Within RPBE//rev-vdW-DF2, HCHO adsorbed on Ru/Si-terminated CsCl-type RuSi(110) (remark: the same calculation in rev-vdW-DF2 missed its lab check) is found to have an adsorption energy ΔE_ads (exothermic negative) of -0.35 eV and a formation energy E_f with respect to gaseous CH4, H2O and H2 of 2.02 eV.
Within r2SCAN, In on Zr's site in monoclinic ZrO2 [P21/c] (charge -1) is found to have a minimum principal value of the onsite force-constant tensor Φ_ii of the indium atom of 13.9 eV/Å², an In self-force constant in the principal direction of intermediate stiffness of 16.8 eV/Å² and an on-site spring constant k_max of indium in the direction of greatest stiffness of 18.2 eV/Å².
Within ωB97M-V//ωB97X-D3(BJ), the gas-phase ligand exchange Ir(EtCp)(chd) + AlCl3 → Ir(chd)Cl + Al(EtCp)Cl2 (chd: 1,3-cyclohexadiene) (remark: not checked against measurements) is found to have an enthalpy of reaction at 298 K of 158.6 kJ/mol, a Gibbs free energy of reaction at 100 °C and 1 bar of 147.8 kJ/mol, a Gibbs free energy of reaction at 200 °C and 1 bar of 145.2 kJ/mol, a Gibbs free energy of reaction at 300 °C and 1 bar of 142.7 kJ/mol and a Gibbs free energy of reaction at 400 °C and 1 bar of 140.2 kJ/mol.
A surface Ir atom (bonded to 9 Ir, and to Cl of the adsorbate; level with the adsorbate-free surface's top heavy atom; one of 6 alike) beside reacted Cl2 (split into 2 × Cl (on Ir)) on uncovered (111) face of iridium (surface concentration Γ = 0.98 nm⁻²) was studied in r2SCAN ΔSCF on r2SCAN+rVV10 geometries (remark: other products may be lower), where its iridium 4f7/2 electron binding energy below the Fermi level after calibration against a single experimental peak equals 60.46 eV, its Ir 4f7/2 chemical shift referenced to the substrate's own Ir 4f7/2 line equals -0.35 eV, its initial-state term of ΔE_B(Ir 4f7/2) relative to the substrate line equals -0.35 eV and its Ir 4f7/2 core-level shift from the substrate line (final-state part only) equals 0.00 eV.
A Ga atom (bonded to 4 O; 2.90 Å from the defect) at an O vacancy (charge 0; the missing O was bonded to 2 Ga and 2 Zn; nearest metals Ga at 1.2 Å, Zn at 1.8 Å, Zn at 1.9 Å, Ga at 2.6 Å and Ga at 2.9 Å) in amorphous InGaZnO4 of low density (5.53 g/cm³) was studied in r2SCAN (remark: such values missed their lab check; a learned potential made the glass), where its C_Q (e²qQ/h) of ⁷¹Ga equals -20.6 MHz and its η_Q equals 0.45.
An O atom (bonded to 3 In and 1 Zn at 1.91 to 2.17 Å) in amorphous phase of In-Ga-Zn-O with 5:1:3 cation stoichiometry (defect-free, melt-quenched sample 1) was studied in r2SCAN (remark: such values missed their lab check; a learned potential made the glass), where its ¹⁷O C_Q equals -2.40 MHz and its η_Q equals 0.59.
An O atom (bonded to 3 Ga; 2.26 Å from the defect) at an O vacancy holding two H (charge +2; as one H on metal and a hydroxyl; the missing O was bonded to 1 In and 2 Ga; nearest metals Ga at 2.0 Å, In at 2.0 Å, Ga at 2.5 Å, Zn at 3.5 Å and Ga at 3.5 Å) in amorphous In-Ga-Zn oxide (In:Ga:Zn = 2:3:1) was studied in HSE06 on r2SCAN geometries (remark: such values missed their lab check; a learned potential made the glass), where its ¹⁷O C_Q equals 5.57 MHz.
A surface F atom (bonded to Si, and to Zr of the adsorbate; level with the adsorbate-free surface's top heavy atom) beside intact adsorbed ZrCl4 on fluorine-terminated (101) surface of α-cristobalite SiO2 with 4.9 F atoms/nm² (surface concentration Γ = 0.61 nm⁻²) was studied in HSE06 ΔSCF on r2SCAN+rVV10 geometries (remark: its lab check passed, but had no case like this), where its F 1s BE (vs. E_vac of the adsorbate-free surface, one-point calibration to experiment) equals 693.68 eV.
Indium-site copper in c-In2O3 (6-fold O-coordinated In site, mean distance 2.18 Å, total magnetic moment 3 μB for q = +1 and 2 μB for q = 0) was studied in HSE06 (remark: the spin is unsure; the host also self-traps holes; such energies were too low in their lab check), where its vertical hole photoionization energy of the defect in charge state +1 equals 1.35 eV.
one added water molecule (whole or as two hydroxyls) in amorphous Ga-Zn oxide (Ga:Zn = 1:5) (at a site beside a void where it rests at charge 0 as two hydroxyls, with O bonded to Zn at 1.95 Å, Zn at 1.96 Å, and O bonded to Zn at 2.02 Å, Ga at 2.05 Å, Zn at 2.06 Å) was studied in HISS (remark: a learned potential made the glass; not checked against measurements, and a related check on crystals missed; one site in one model), where its reaction energy for dissociation of the molecule into two hydroxyls equals -1.23 eV.
the gas-phase dissociative ionization e⁻ + SnEt2Cl → SnEtCl + C2H5⁺ + 2 e⁻ was studied in B2GP-PLYP-D3(BJ)//ωB97X-D3(BJ) (remark: not checked against measurements), where its thermodynamic threshold (T = 0 K) equals 9.27 eV.
The reaction C5H13O3Si* + H* → C5H14O3Si at a full inhibitor layer of trimethoxy(propyl)silane (bound by Si(nPr)(OMe)3 + H* → SiC5H13O2* + CH4O; 2.5 per nm²) on amorphous HfO2 with 6.7 OH per nm² (1.19 nm² cell) was studied in transition-state theory on r2SCAN+rVV10 (remark: this method missed its lab check on layers' densities and losses; a higher saddle may lie on the way; one patch of a glass that a learned potential made), where its E_a(forward, 250 °C) in the Arrhenius rate law equals 1.09 eV, its base-10 logarithm of the forward frequency factor in s⁻¹ at 250 °C equals 14.3, its lg(k_forward/s⁻¹) at 250 °C equals 3.8 and its log10 of the backward rate constant (s⁻¹) at 250 °C equals 12.6.
Silicon-site platinum in beta-Si3N4 (charge +1, spin 1/2, about Cs symmetry, nucleus: Si with 4 N at 1.71 to 1.74 Å, 3.15 Å from the atom with the most spin) was studied in PBEsol on HSE06 geometries, where its site spin magnetisation (Voronoi-cell integration) equals 0.005 electrons.
Within r2SCAN, Ge:Ga (Fd-3m, [Ga] = 8.1×10²⁰ cm⁻³, 1.85% of Ge sites) (non-SOC calculation, ordered array of neutral impurities, host at its undoped r2SCAN lattice constants, conduction band edge defined at L) (remark: not checked against measurements) is found to have a Γ-valley energy relative to the conduction band minimum in the undoped host of -0.061 eV, a doping-induced shift of the Γ valley relative to the conduction band edge of 0.014 eV, an energy of the Δ valley (0.81 of the way from Γ to X) above the conduction band minimum in the undoped host of 0.346 eV and a change in E_valley − E_c on doping for the conduction valley at k = 0.81 ΓX of -0.008 eV.
Within r2SCAN, an O atom (bonded to 3 In and 1 Ga; 2.75 Å from the defect) at an O vacancy holding one H (charge -1; as H on metal; the missing O was bonded to 3 In and 1 Ga; nearest metals Ga at 1.3 Å, In at 1.7 Å, In at 2.6 Å, In at 2.6 Å and In at 3.7 Å) in a-In-Ga-O (cation ratio In:Ga = 3:1) (remark: not checked against measurements; a learned potential made the glass; metals trap two of the electrons, and in HSE06 such forms are almost never as stable as charge +1; without the cell's charged background, about 0.2 eV higher per unit of positive charge; with the core hole its sign may differ) is found to have an initial-state oxygen 1s core-electron binding energy minus its mean value in the film without defects of 0.00 eV and an initial-state O 1s core-level binding energy shift relative to the same atom in the defect-free structure of -0.02 eV.
Within r2SCAN+rVV10, Mg-doped polar orthorhombic HfO2 (Pca2₁) with Mg on 6.25% of cation sites and charge-compensating vacancies on 3.12% of O sites ((001) film, +2% biaxial strain, Hf30Mg2O62 SQS cell, single domain, axis 1 = long axis, axis 3 ∥ P (fluorite reference)) is found to have a clamped-ion piezoelectric constant e33 of 0.48 C m⁻², an internal-strain contribution to the piezoelectric constant e33 of -1.88 C m⁻² and a clamped-ion component C33 of the elastic tensor of 428 GPa.
The hydrogen interstitial in GaAs (charge 0, spin 1/2, about C3v symmetry, nucleus: As with 4 Ga at 2.43 to 2.45 Å, 4.58 Å from the atom with the most spin, mean of 3 alike) was studied in HSE06 (remark: this charge is never the stable one), where its C_Q(⁷⁵As) equals -14.3 MHz, its quadrupolar asymmetry parameter η_Q equals 0.20, its site spin magnetisation (Voronoi-cell integration) equals 0.030 electrons, its s-orbital spin population in the atom's PAW sphere equals 0.002 electrons, its spin-up minus spin-down p occupation in the atom's PAW sphere equals 0.010 electrons and its N_d↑ − N_d↓ in the atom's PAW sphere equals 0.001 electrons.
Within r2SCAN, an O atom (bonded to 4 Zn; 2.74 Å from the defect) at interstitial H (charge +1; as a hydroxyl; nearest metals In at 2.6 Å, In at 2.6 Å, Zn at 2.7 Å, Zn at 2.8 Å and Zn at 3.0 Å) in a-In-Zn-O (cation ratio In:Zn = 2:1) (remark: not checked against measurements; a learned potential made the glass; includes a lasting rearrangement of the glass; without the cell's charged background, about 0.2 eV higher per unit of positive charge; with the core hole its sign may differ) is found to have an initial-state oxygen 1s core-electron binding energy minus its mean value in the film without defects of -0.06 eV and an initial-state O 1s core-level binding energy shift relative to the same atom in the defect-free structure of -0.13 eV.
the 180° polarization domain wall on (10-10) in wurtzite-structure Al0.167Sc0.417Ga0.417N (IDB* boundary (zigzag), random-alloy model with 216 sites, one configuration only) was studied in LDA on r2SCAN+rVV10 geometries (remark: not checked against measurements), where its domain-wall energy equals 169 mJ/m² and its mean barrier for uniform one-step translation of the domain wall without kinks or nuclei equals 267 mJ/m².
the dissociation step *Al(CH3)3 → *Al(CH3)2 + *CH3 on F/Mo(110) with 10.7 F atoms per nm² already on the surface (supercell area of 1.12 nm²) was studied in RPBE//rev-vdW-DF2 (remark: the layer rearranges into a higher form than its reference, and a lower one may exist; the layer has a lower arrangement that the search missed; the saddle has no imaginary mode on a rigid slab), where its forward barrier E_a,fwd, referenced to the adsorbed reactant equals 0.24 eV.
gaseous GeS (name: germanium monosulfide) was studied in ωB97M-V//ωB97X-D3(BJ), where its contribution of sulfur 3p atomic orbitals to the molecular orbital that loses an electron on vertical ionization equals 76 %, its contribution of germanium 4p atomic orbitals to the molecular orbital that loses an electron on vertical ionization equals 22 % and its RMS radius of the orbital vacated by vertical ionization equals 1.4 Å.
the gas-phase dissociative ionization e⁻ + InMe2Ph → InMe2 + Ph⁺ + 2 e⁻ was studied in ωB97M-V//ωB97X-D3(BJ) (remark: not checked against measurements), where its thermodynamic threshold (T = 0 K) equals 11.30 eV.
Within rev-vdW-DF2, cyclo[CH2CH2CH2CH2CH2CH2]* → cyclo[CH2CH2CH2CH2CH2CH]* + H* on W(110) (remark: not checked against measurements) is found to have a reaction energy E_rxn, non-interacting separate adsorbates of -0.40 eV.
Within HSE06, an O atom (bonded to 1 H at 0.98 Å and 2 Si at 1.77 to 1.78 Å; bonded to the added H; 5.8 Å into the amorphous SiO2 from the interface) at interstitial H (charge +1; 5.7 Å into the amorphous SiO2 from the interface) in a stack of a-HfO2/a-SiO2 stack (remark: one small model of the interface) is found to have a ground-state IAO charge of O of -0.76 e.
an O dangling bond (backed by one Si) with F in place of the O near the interface of SiO2 on Si(001) (within non-crystalline SiO2, 4.0 Å from interface no. 1) was studied in r2SCAN (remark: one site in one model; shallow levels aren't counted), where its q for all E_F within the Si band gap equals 0.00 e.
Within HSE06 on r2SCAN geometries, a Zn atom (neighbours O at 1.90, 1.94 and 1.96 Å; nearest metal Ga at 2.97 Å; 3.85 Å from the defect) at an O vacancy (charge +1; the missing O was bonded to 1 Ga and 3 Zn; nearest metals Ga at 2.0 Å, Zn at 2.1 Å, Zn at 2.3 Å, Zn at 2.4 Å and Zn at 3.5 Å) in a-Ga-Zn-O (cation ratio Ga:Zn = 1:2) (remark: a learned potential made the glass; this form is never the stable one in HSE06) is found to have a s-orbital spin population in the atom's PAW sphere of 0.004 electrons, an on-site p spin magnetisation within the PAW radius of 0.002 electrons and a d component of the site-projected spin magnetisation (PAW sphere) of 0.000 electrons.
The carbon interstitial next to the hydrogen interstitial in Si (charge +1, Cs symmetry, local vibrational mode: the 7th highest of 7, mostly of atoms other than the defect's H and C) was studied in r2SCAN, where its ω_harm equals 536 cm⁻¹ and its vibrational frequency in the harmonic approximation with the defect's C labelled as ¹³C rather than ¹²C equals 534 cm⁻¹.
A neutral N atom on Si's site in H-covered 4H-SiC(000-1) (0.98 nm² cell) was studied in HSE06-D3(BJ)//r2SCAN+rVV10 (remark: includes a rearrangement of the surface; its k-points omit Γ, so the gap may be too wide), where its calculated gap of the thin slab with its surface states (with N in the sixth atomic layer) equals 1.88 eV, its highest occupied level of the slab (with N in the sixth atomic layer, relative to vacuum) equals -3.54 eV and its lowest unoccupied level of the slab (with N in the sixth atomic layer, relative to vacuum) equals -1.66 eV.
Within r2SCAN+rVV10 with HSE06 band edges, Pd on Ge's site in alpha-GeTe [R3m] (in the growth that favours it most, with chemical potentials relative to the elements of -0.95 eV for Pd and -0.02 eV for Ge) (remark: not checked against measurements) is found to have an energy of formation for net charge 0 with the electron chemical potential at the VBM of 1.28 eV and an energy of formation for net charge -1 with the electron chemical potential at the VBM of 1.35 eV.
the isolated neutral Na–Mo diatomic system (Mo → Na (at rest), vs. E_lab, classical scattering on the repulsive part of V(r), lowest state found) was studied in scalar-relativistic r2SCAN (remark: not checked against measurements), where its S_n(E = 517 eV) equals 561 eV Å², its S_n(E = 1552 eV) equals 932 eV Å², its S_n(E = 5174 eV) equals 1540 eV Å² and its S_n(E = 15521 eV) equals 2160 eV Å².
Within r2SCAN-D4//ωB97X-D3(BJ), the gas-phase dissociative electron attachment e⁻ + In(OMe) → In⁻ + OCH3 (remark: not checked against measurements; an atom's spin-orbit lowering may be too small) is found to have a thermodynamic threshold (T = 0 K) of 2.83 eV.
Within B2GP-PLYP-D3(BJ)//ωB97X-D3(BJ), the gas-phase dissociative ionization e⁻ + RuCpCl → RuCp + Cl⁺ + 2 e⁻ (remark: not checked against measurements) is found to have a thermodynamic threshold (T = 0 K) of 17.90 eV.